Computed values

formula & symmetry & theory & remark & result \\
\hline
SrAu2Zn3 & P6/mmm & r²SCAN & - & shear modulus 29 GPa; Young's modulus 79 GPa \\
film of cubic ZrO$_{2}$(110) on NaTmS$_{2}$(10$\bar{1}$4) & - & r2SCAN+rVV10 with HSE06 band edges & 4f levels left out & valence offset (film less substrate) -2.36 eV; conduction offset (film less substrate) -0.532 eV \\
Pm-3m FeCo(110) on I4/mmm Ba3In2O6(001) & - & r2SCAN+rVV10 & this method failed a lab check: work of separation & work of separation 1.43 J/m² \\
R-3m RbTmS2(0001) on Cmcm Ta3N5(001) & - & r2SCAN+rVV10 with HSE06 band edges & 4f levels left out & valence offset (film less substrate) 1.90 eV; conduction offset (film less substrate) 2.85 eV \\
hexagonal Si$_{3}$N$_{4}$(0001)/HfS$_{2}$(0001) interface & - & r2SCAN+rVV10 & - & work of separation 0.338 J/m²; shortest distance across 2.80 Å; interface dipole 0.747 eV \\
Na(100)/ThN(100) interface & - & r2SCAN+rVV10 & - & work of separation 0.650 J/m²; shortest distance across 2.57 Å; contact potential 0.370 eV \\
film of Ca$_{2}$V$_{2}$O$_{7}$(001) on MoSe$_{2}$(0001) & - & r2SCAN+rVV10 with HSE06 band edges & - & valence offset (film less substrate) -2.29 eV; conduction offset (film less substrate) 0.815 eV \\
Pm-3n Mo3Ge(100) on P42/mnm MgF2(110) & - & r2SCAN+rVV10 with HSE06 band edges & this method failed a lab check: a barrier's change between two metals on one substrate & electron barrier 2.32 eV; hole barrier 7.31 eV \\